crystal	case	method	remark	F 1s core-level binding energy relative to E<sub>F</sub> (calibrated against one experimental peak) [eV]
adsorbate-free Ru (0001) facet	F atom (bonded to C, and to Ru of the surface; F-C 1.41 Å, F-surface Ru 2.41 Å) of intact adsorbed hexafluorobutadiene, adsorbate coverage of 0.99 per nm²	PBEsol ΔSCF on r²SCAN+rVV10 geometries	its lab check passed, but had no case like this	685.77